DFT results

1. S1 Sn1 Te1 in P2_1/c: r²SCAN+D3(BJ) formation enthalpy -0.3 eV/atom
2. Rh1 Sc3 Si2 Y3 in P-62m: PET-OMAD-S (machine-learned potential) formation enthalpy -0.7 eV/atom
3. Pt1 Ru2 Sc3 in P4/mmm: HSE06 hybrid DFT (remark: doubtful: it includes the strain energy of another functional's geometry) formation enthalpy -1.0 eV/atom
4. TiSnS3Se in Imm2: PET-OMat-S (machine-learned potential) formation enthalpy -0.8 eV/atom
5. CaPtAs in P-6m2: PET-MAD-S 1.6 (machine-learned potential) formation enthalpy -1.1 eV/atom
6. Lu1 N2 Y1 in P-3m1: HSE06 hybrid DFT formation enthalpy -1.9 eV/atom
7. Ag3 F6 K1 in Cmmm: PET-MAD-S 1.6 (machine-learned potential) formation enthalpy -1.6 eV/atom
8. Mg1 S1 Se3 Te2 Zn5 in Pm: DFT (PBEsol) formation enthalpy -0.7 eV/atom
9. V2Te3 in C2/m, sheet, 1 layer: rVV10 formation enthalpy -0.1 eV/atom
10. Li1 Pb1 Rh1 Zr1 in F-43m: PET-OMat-S (machine-learned potential) formation enthalpy -0.5 eV/atom
11. ScZrRuAg in P4mm: vdW-DF3-opt1 (remark: doubtful: it includes the strain energy of another functional's geometry) formation enthalpy -0.4 eV/atom
12. Bi1 Ga1 Hf2 Ni2 in I-42d: DFT (PBEsol) formation enthalpy -0.5 eV/atom
13. Co2 La1 P1 Si1 in I4mm: HSE06 hybrid DFT (remark: doubtful: it includes the strain energy of another functional's geometry) formation enthalpy -0.8 eV/atom
14. Au2 Nb1 in P6/mmm: PET-OMat-S (machine-learned potential) formation enthalpy -0.2 eV/atom
15. Al1 Cu1 Zr1 in P-62m: r2SCAN meta-GGA formation enthalpy -0.5 eV/atom
16. Al1 Ca1 Ga2 In1 Ir1 in Pmma: optB88-vdW (remark: doubtful: it includes the strain energy of another functional's geometry) formation enthalpy -0.5 eV/atom